interstitial H near the interface of SiO2 on Si0.75Ge0.25(001) strained to Si, 5.6 Å into the amorphous SiO2 from interface 1, bonded to 1 O at charge +1, bonded to 1 Si at charge -1 by HISS (remark: one site in one model; shallow levels aren't counted; its depth differs with its charge) => stable charge state q at E_F = E_V (Si₀.₇₅Ge₀.₂₅) 1 e, stable charge state at the CBM of Si₀.₇₅Ge₀.₂₅ -1 e